Crystal & Space group & Method & Remark & Alloy formation enthalpy from the P4/mmm parent compounds CoRu$_2$Cu and CoAl$_2$Cu [meV per atom] \\
\hline
CoAlRuCu & #139 & DFT (r2SCAN) & doubtful: the cell and its end members may not have kept one structure & -119.9 \\
Co2AlRu3Cu2 & I4mm & DFT (r2SCAN) & doubtful: the cell and its end members may not have kept one structure & -63.08 \\